Simulation summary

[PBEsol] Mg₄Pt₂InAl(112̄0) surface [P6̄m2, hexagonal], film thickness 4.5 Å: density of states within about 0.2 eV of the Fermi level = 0.637 states/eV per atom
[r2SCAN+D3(BJ)] HfSnSSe₃ [Pm, monoclinic]: density of states within about 0.2 eV of the Fermi level = 0.136 states/eV per atom
[HSE06] La2RhSe [R-3m], (11-20) surface, 8.2 Å film: density of states within about 0.2 eV of the Fermi level = 0.548 states/eV per atom
[LDA] Cr4ZnC2P [P-6m2], (11-20) surface, 4.3 Å film: density of states within about 0.2 eV of the Fermi level = 0.782 states/eV per atom, spin polarisation near the Fermi level = -3.86 %, largest spin moment on one atom = 1.151 μB
[PBEsol] TaH2 [Fm-3m], (111) surface, 20.8 Å film: density of states within about 0.2 eV of the Fermi level = 0.334 states/eV per atom
[PBEsol] VMo(0 1 0) surface [Pmmn, orthorhombic], film thickness 13.0 Å: density of states within about 0.2 eV of the Fermi level = 0.988 states/eV per atom
[r2SCAN+SOC] V₅WRu₄(1 1 0) surface [P4/mmm, tetragonal], film thickness 8.5 Å: density of states within about 0.2 eV of the Fermi level = 0.926 states/eV per atom
[PBEsol] Zr₂ZnIn [P4/mmm, tetragonal]: density of states within about 0.2 eV of the Fermi level = 0.840 states/eV per atom, mean Fermi velocity = 2.961 10⁵ m/s, shear modulus (Hill average) = 46.06 GPa, Young's modulus (Hill average) = 120.9 GPa, elastic constant C11 = 144.2 GPa, elastic constant C12 = 88.45 GPa
[r2SCAN] Ti₂NbCo(1 1 0) surface [P4/mmm, tetragonal], film thickness 4.2 Å: density of states within about 0.2 eV of the Fermi level = 0.912 states/eV per atom
[PBEsol] Fe₅Ga(1 1 0) surface [C2/m, monoclinic], film thickness 10.4 Å: density of states within about 0.2 eV of the Fermi level = 0.930 states/eV per atom, spin polarisation near the Fermi level = -27.10 %, largest spin moment on one atom = 2.629 μB
[r2SCAN+D3(BJ)] MgYPdAg [F-43m], (110) surface, 12.0 Å film: density of states within about 0.2 eV of the Fermi level = 0.623 states/eV per atom
[optB86b-vdW] Y3RhGa3Sn2, (10-10) film, about 12 Å thick (on the ordered crystal's own axes), with Pb for the outermost Sn: density of states within about 0.2 eV of the Fermi level = 0.570 states/eV per atom